We ran PET-OMat-S (machine-learned potential) on RhIr₂ in No. 164 and found that its mean atomic volume is 14.3 Å³/atom.